## tetragonal TaFeGa$_{5}$ (space group P4/mmm, No. 123)
PET-OMat-S (machine-learned potential) results
lowest optical phonon frequency at Γ (imaginary shown as negative): 81.74 cm-1

## CH3N3O2Se (space group P-1), at 6 GPa
r2SCAN+D3(BJ) results
lowest optical phonon frequency at Γ (imaginary shown as negative): 57.97 cm-1

## tetragonal Ba$_{2}$AgIn$_{4}$Al$_{3}$ (space group P$\bar{4}$m2, No. 115)
HSEsol results
lowest optical phonon frequency at Γ (imaginary shown as negative): 26.73 cm-1

## rhombohedral Hf$_{5}$C$_{4}$O (space group R$\bar{3}$m, No. 166)
SevenNet-l3i5 (machine-learned potential) results
lowest optical phonon frequency at Γ (imaginary shown as negative): 54.24 cm-1

## CrPd2Ag (space group P4/mmm)
rVV10 results
lowest optical phonon frequency at Γ (imaginary shown as negative): 120.0 cm-1

## gray arsenic (space group R$\bar{3}$m, No. 166), ε_[1$\bar{1}$00] = -2%, uniaxial
PET-OMAD-S+D3(BJ) (machine-learned potential) results
remark: doubtful: it relaxed to a cell whose proportions differ from the given one's by over 8%
lowest optical phonon frequency at Γ (imaginary shown as negative): 138.3 cm-1

## CsInTlBi (space group R3m)
PBEsol results
lowest optical phonon frequency at Γ (imaginary shown as negative): 43.13 cm-1

## Pb3HgSe4 (space group P4/mmm)
GFN1-xTB (tight binding) results
lowest optical phonon frequency at Γ (imaginary shown as negative): 31.40 cm-1

## tin disulfide, atomically thin sheet, under an in-plane biaxial strain of +1.2%
PET-OMAD-S (machine-learned potential) results
lowest optical phonon frequency at Γ (imaginary shown as negative): 192.5 cm-1

## tetragonal Zn$_{2}$GaPN$_{4}$ (space group I$\bar{4}$, No. 82)
PBEsol results
lowest optical phonon frequency at Γ (imaginary shown as negative): 170.2 cm-1
⟨ε$_{∞}$⟩: 5.505
isotropically averaged refractive index n(λ → ∞): 2.346
linear birefringence (e-ray index minus o-ray index): -0.013

## trigonal TiHfTaSe$_{6}$ (space group P3m1, No. 156)
rVV10 results
lowest optical phonon frequency at Γ (imaginary shown as negative): 19.46 cm-1

## hexagonal Ti$_{2}$Co$_{3}$Ge (space group P6$_{3}$/mmc, No. 194)
PBEsol results
lowest optical phonon frequency at Γ (imaginary shown as negative): 57.35 cm-1

## orthorhombic Cr$_{2}$PdB$_{2}$ (space group Immm, No. 71)
PBEsol results
remark: not the ground state; doubtful
lowest optical phonon frequency at Γ (imaginary shown as negative): 150.7 cm-1

## trigonal SnVS$_{2}$Se$_{2}$ (space group P$\bar{3}$m1, No. 164)
rVV10 results
lowest optical phonon frequency at Γ (imaginary shown as negative): 28.43 cm-1

## orthorhombic zirconium germanate (space group Pmmm, No. 47)
rigid-ion Morse (force field) results
lowest optical phonon frequency at Γ (imaginary shown as negative): -97.26 cm-1

## tetragonal LaPt$_{2}$Zn$_{2}$ (space group I4/mmm, No. 139)
vdW-DF2 results
lowest optical phonon frequency at Γ (imaginary shown as negative): 65.42 cm-1

## rhombohedral arsenic trichloride (space group R$\bar{3}$, No. 148), at a pressure of 2 GPa
rev-vdW-DF2 results
lowest optical phonon frequency at Γ (imaginary shown as negative): 76.25 cm-1

## NbOBrI2 (space group C2/m)
MACE-MPA-0+D3(BJ) (machine-learned potential) results
lowest optical phonon frequency at Γ (imaginary shown as negative): -69.15 cm-1

## tetragonal TaAg$_{6}$Sb (space group P4/mmm, No. 123)
MACE-MPA-0 (machine-learned potential) results
lowest optical phonon frequency at Γ (imaginary shown as negative): 52.37 cm-1

## orthorhombic BeZnSeTe (space group Pmm2, No. 25), biaxially strained by -1% in the (010) plane
r²SCAN results
lowest optical phonon frequency at Γ (imaginary shown as negative): 85.28 cm-1
⟨ε$_{∞}$⟩: 6.744
isotropically averaged refractive index n(λ → ∞): 2.597

## orthorhombic aluminum vanadate (space group Cmcm, No. 63)
SevenNet-l3i5 (machine-learned potential) results
lowest optical phonon frequency at Γ (imaginary shown as negative): 169.3 cm-1

## monoclinic Y$_{4}$SnPTe$_{2}$ (space group P2/m, No. 10)
SevenNet-0 (machine-learned potential) results
lowest optical phonon frequency at Γ (imaginary shown as negative): 52.74 cm-1

## orthorhombic Hg$_{3}$ZnS$_{4}$ (space group Amm2, No. 38)
LDA results
lowest optical phonon frequency at Γ (imaginary shown as negative): 18.87 cm-1

## trigonal TaSnS$_{2}$Se$_{2}$ (space group P$\bar{3}$m1, No. 164)
rVV10 results
lowest optical phonon frequency at Γ (imaginary shown as negative): 27.48 cm-1

## tetragonal Co$_{4}$ZnIn$_{3}$ (space group P4/mmm, No. 123)
HSE06 results
lowest optical phonon frequency at Γ (imaginary shown as negative): 82.23 cm-1

## orthorhombic SrSnSe$_{2}$ (space group Pmc2$_{1}$, No. 26)
PBEsol results
lowest optical phonon frequency at Γ (imaginary shown as negative): 25.23 cm-1

## tetragonal Mn$_{2}$InGe (space group P4/mmm, No. 123)
PET-OMat-S (machine-learned potential) results
lowest optical phonon frequency at Γ (imaginary shown as negative): 83.21 cm-1

## W5SiN6 (space group P3m1)
MACE-MPA-0 (machine-learned potential) results
lowest optical phonon frequency at Γ (imaginary shown as negative): 40.15 cm-1

## hexagonal SrTl$_{2}$P$_{2}$ (space group P6$_{3}$/mmc, No. 194)
PBEsol results
lowest optical phonon frequency at Γ (imaginary shown as negative): 24.32 cm-1
reflectance (589 nm): 46.07 %
extinction coefficient k at 589 nm: 2.061
refractive index at a wavelength of 193 nm: 0.862
extinction coefficient k at 193 nm: 2.091

## tetragonal Mn$_{4}$VFeTi$_{2}$N$_{2}$ (space group I4/mmm, No. 139)
PET-OMat-S (machine-learned potential) results
lowest optical phonon frequency at Γ (imaginary shown as negative): 133.6 cm-1

## tetragonal Zr$_{4}$RuGa (space group P4/mcc, No. 124)
PET-OMat-S (machine-learned potential) results
lowest optical phonon frequency at Γ (imaginary shown as negative): 42.50 cm-1

## MgTiAu4 (space group Cmmm)
HSE12 results
lowest optical phonon frequency at Γ (imaginary shown as negative): 35.01 cm-1